| formula | case | method | remark | result |
|---|---|---|---|---|
| chlorine–chromium neutral-atom pair in isolation | lowest state found, impact parameter b = 0, vs. E_cm | scalar-relativistic ωB97M-V | not checked against measurements | distance of closest approach r_0 at E = 1 eV 1.633 Å; distance of closest approach r_0 at E = 3 eV 1.565 Å; distance of closest approach r_0 at E = 10 eV 1.409 Å; distance of closest approach r_0 at E = 30 eV 1.188 Å; distance of closest approach r_0 at E = 100 eV 0.914 Å; distance of closest approach r_0 at E = 300 eV 0.699 Å |
| amorphous indium gallium oxide with an atomic In:Ga ratio of 1:5 | O atom (bonded to 1 In and 3 Ga; 2.52 Å from the defect) at an O vacancy (charge +2; the missing O was bonded to 2 In and 2 Ga; nearest metals Ga at 2.0 Å, In at 2.4 Å, In at 3.0 Å, Ga at 3.1 Å and In at 3.3 Å) | HSE06 on r²SCAN geometries | such values missed their lab check; a learned potential made the glass; includes a lasting rearrangement of the glass | ¹⁷O QCC (C_Q) 4.48 MHz |
| arsenic–selenium neutral-atom pair in isolation | lowest electronic state found, positive when Se carries the partial positive charge | scalar-relativistic r²SCAN | - | electric dipole moment at an internuclear distance of 1.2 Å 0.92 D; electric dipole moment at an internuclear distance of 1.3 Å 0.88 D; electric dipole moment at an internuclear distance of 1.4 Å 0.80 D; electric dipole moment at an internuclear distance of 1.5 Å 0.68 D; electric dipole moment at an internuclear distance of 1.6 Å 0.51 D; electric dipole moment at an internuclear distance of 1.8 Å 0.09 D |
| 0°-aligned WSe2 bilayer undergoing interlayer slip from AbA-BcB to AbA-CaC stacking | P_⊥ = 1 GPa, sites bottom → top, anions uppercase | rev-vdW-DF2 | not checked against measurements | lattice parameter fixed to that of the isolated monolayer 3.299 Å; change in the electrostatic potential step (top vacuum minus bottom vacuum) 134.4 mV; switchable out-of-plane polarization P_2D (half the absolute change in dipole per area) 0.595 pC/m; C11 (2D, monolayer) 124.9 N/m; C12 (2D, monolayer) 22.6 N/m |